DFT results

| crystal | case | method | remark | result |
|---|---|---|---|---|
| NH/Ru(0001) | - | rev-vdW-DF2 | - | adsorbate net charge from Bader charge analysis -0.64 e; work-function difference between the surface with and without the adsorbate, one adsorbate per 1.02 nm² -0.31 eV; highest harmonic wavenumber of the adsorbate 3351 cm-1 |
| SiH3Cl adsorbed on Si-terminated C54-TiSi2(111) precovered with 10.3 Cl per nm² | 1.36 nm² cell | rev-vdW-DF2 | the surface itself rearranges; the layer rearranges into a lower form than its reference; the layer has a lower arrangement that the search missed; may include a further rebuilding of the surface | adsorbate net charge from Bader charge analysis 0.01 e; ΔΦ (after minus before adsorption) -0.08 eV; highest harmonic wavenumber of the adsorbate 2201 cm-1 |
| cyclic SiSiSi adsorbed on the Rh(211) surface | - | rev-vdW-DF2 | an adsorbate's atoms are at most weakly bonded to each other; some starts fell apart, so it may be short-lived | adsorbate net charge from Bader charge analysis 1.70 e; work-function difference between the surface with and without the adsorbate, one adsorbate per 1.07 nm² -0.11 eV; highest harmonic wavenumber of the adsorbate 327 cm-1 |
| CH<sub>3</sub>CH(CH<sub>3</sub>)NC(CH<sub>3</sub>)NC(CH<sub>2</sub>)CH<sub>2</sub>/Cu(111) | - | rev-vdW-DF2 | - | adsorbate net charge from Bader charge analysis -0.71 e; work-function difference between the surface with and without the adsorbate, one adsorbate per 1.41 nm² -1.15 eV; highest harmonic wavenumber of the adsorbate 3111 cm-1 |
| BF<sub>3</sub>/α-Al<sub>2</sub>O<sub>3</sub>(0001) (clean surface) | associative (non-dissociative) adsorption at 0.73 nm⁻² | r2SCAN+rVV10 | partly dissociated, with a bond stretched by over 18% | Q<sub>Bader</sub>(adsorbate), net -0.09 e; VL shift upon adsorption 0.47 eV |
| SiH<sub>3</sub>(NiPr<sub>2</sub>)/hydroxylated anatase TiO<sub>2</sub>(001), terminal OH density 4.7 nm⁻² | associative (non-dissociative) adsorption at 0.78 nm⁻² | r2SCAN+rVV10 | the real surface's reconstruction is left out | Q<sub>Bader</sub>(adsorbate), net 0.14 e; VL shift upon adsorption -0.81 eV |
| COOH on Si-terminated tetragonal WSi<sub>2</sub>(112) | - | rev-vdW-DF2 | - | adsorbate net charge from Bader charge analysis -0.86 e; work-function difference between the surface with and without the adsorbate, one adsorbate per 1.24 nm² 0.12 eV; highest harmonic wavenumber of the adsorbate 2887 cm-1 |
| Mo(cyclo[CCHCHCHCH])(CO)<sub>2</sub>(NO) on Mo(110) | - | rev-vdW-DF2 | a ligand is bound by another atom than usual; some starts fell apart, so it may be short-lived | adsorbate net charge from Bader charge analysis -3.60 e; work-function difference between the surface with and without the adsorbate, one adsorbate per 1.75 nm² -0.24 eV; highest harmonic wavenumber of the adsorbate 3091 cm-1 |
| chain-C6 adsorbed on Si-terminated Mo3Si(110) | chain-C6: a chain of bare carbon atoms | rev-vdW-DF2 | - | adsorbate net charge from Bader charge analysis -4.88 e; work-function difference between the surface with and without the adsorbate, one adsorbate per 1.35 nm² 0.10 eV; highest harmonic wavenumber of the adsorbate 1267 cm-1 |
| CH<sub>3</sub>CHCHC adsorbate on Ru/Si-terminated RuSi(110) in the CsCl structure | - | rev-vdW-DF2 | - | adsorbate net charge from Bader charge analysis -1.03 e; work-function difference between the surface with and without the adsorbate, one adsorbate per 0.97 nm² -0.64 eV; highest harmonic wavenumber of the adsorbate 3028 cm-1 |
| NH<sub>3</sub> on AlN(10-10) with full NH<sub>2</sub> coverage of the top Al atoms and full H coverage of the top N atoms (one per atom) | associative (non-dissociative) adsorption at 1.08 nm⁻² | r2SCAN+rVV10 | - | Q<sub>Bader</sub>(adsorbate), net -0.01 e; VL shift upon adsorption -0.14 eV |
| SiH3(NMe2) adsorbed on bare wurtzite ZnO(10-10) | associative (non-dissociative) adsorption at 0.75 nm⁻² | r2SCAN+rVV10 | at best metastable, as a reacted form is lower in r2SCAN+rVV10 | Q<sub>Bader</sub>(adsorbate), net 0.17 e; VL shift upon adsorption -0.03 eV |
| NO adsorption complex on fully NH-terminated TiN(111), the NH sitting in the following N layer positions | associative (non-dissociative) adsorption at 1.08 nm⁻² | r2SCAN+rVV10 | an idealized termination; a bond of the surface opens | Q<sub>Bader</sub>(adsorbate), net -1.01 e; change in surface work function due to the adsorbate 1.65 eV; magnitude of the net Hirshfeld spin moment on the adsorbate 0.89 μB |
| Co(NO)/CoSi<sub>2</sub>(110) with mixed Co/Si termination | - | rev-vdW-DF2 | - | adsorbate net charge from Bader charge analysis -1.78 e; work-function difference between the surface with and without the adsorbate, one adsorbate per 1.21 nm² 0.30 eV; highest harmonic wavenumber of the adsorbate 704 cm-1 |
| SiMe3Cl adsorbed on Si(100)-(2×1), with one H on each dimer atom | associative (non-dissociative) adsorption at 0.85 nm⁻² | r2SCAN+rVV10 | - | Q<sub>Bader</sub>(adsorbate), net -0.01 e; VL shift upon adsorption -0.30 eV |
| B<sub>2</sub>H<sub>6</sub> on monoclinic HfO<sub>2</sub>(001) after fluorination to 7.6 bridging F per square nanometre | associative (non-dissociative) adsorption at 0.95 nm⁻² | r2SCAN+rVV10 | one of several forms of this termination; the surface is metastable, as it has a lower form; at best metastable, as a reacted form is lower in r2SCAN+rVV10 | Q<sub>Bader</sub>(adsorbate), net 0.05 e; VL shift upon adsorption -0.33 eV |
| Al(CH<sub>3</sub>)<sub>3</sub>F on Al-terminated Al<sub>3</sub>Ta(110) | - | rev-vdW-DF2 | - | adsorbate net charge from Bader charge analysis -0.95 e; work-function difference between the surface with and without the adsorbate, one adsorbate per 1.4 nm² 0.71 eV; highest harmonic wavenumber of the adsorbate 2989 cm-1 |
| TaF<sub>5</sub> adsorbed on α-cristobalite SiO<sub>2</sub>(101) with 2.4 × 10¹⁴ OSiMe3 and 2.4 × 10¹⁴ OH per cm² | associative (non-dissociative) adsorption at 0.61 nm⁻² | r2SCAN+rVV10 | distant slab atoms move, so it may depend on the cell's size; one of several forms of this termination | Q<sub>Bader</sub>(adsorbate), net -0.12 e; VL shift upon adsorption 0.37 eV |
| CH-precovered Ir(111) (3.9 CH per nm²) with adsorbed CO | lateral cell area: 1.03 nm² | rev-vdW-DF2 | - | adsorbate net charge from Bader charge analysis -0.14 e; ΔΦ (after minus before adsorption) 0.16 eV; highest harmonic wavenumber of the adsorbate 1987 cm-1 |
| clean InP(110) with adsorbed N<sub>2</sub>O | associative (non-dissociative) adsorption at 0.68 nm⁻² | r2SCAN+rVV10 | at best metastable, as a reacted form is lower in r2SCAN+rVV10 | Q<sub>Bader</sub>(adsorbate), net -0.03 e; VL shift upon adsorption -0.19 eV |
| Ni(CO)<sub>4</sub> on Ni/Si-terminated NiSi(111) with 2.6 preadsorbed H atoms/nm² | lateral cell area: 1.16 nm² | rev-vdW-DF2 | an adsorbed state may be short-lived | adsorbate net charge from Bader charge analysis -0.49 e; ΔΦ (after minus before adsorption) 0.08 eV; highest harmonic wavenumber of the adsorbate 2076 cm-1 |
| Hf(NEtMe)4 adsorbed on β-Si3N4(0001) with 6.0 F and 6.0 NH per nm² | coverage 0.67 per nm², intact | r2SCAN+rVV10 | - | Q<sub>Bader</sub>(adsorbate), net 0.05 e; VL shift upon adsorption -0.14 eV |
| SiH3(NMe2) adsorbed on a free monolayer of WSe2 | coverage 0.66 per nm², intact | r2SCAN+rVV10 | - | Q<sub>Bader</sub>(adsorbate), net 0.00 e; VL shift upon adsorption -0.13 eV |
| Me-amd adsorbed on Si-terminated MnP-type RhSi(011) (axes b < a < c) | Me-amd: N,N'-dimethylacetamidinate | rev-vdW-DF2 | - | adsorbate net charge from Bader charge analysis -0.84 e; work-function difference between the surface with and without the adsorbate, one adsorbate per 1.58 nm² -1.09 eV; highest harmonic wavenumber of the adsorbate 3090 cm-1 |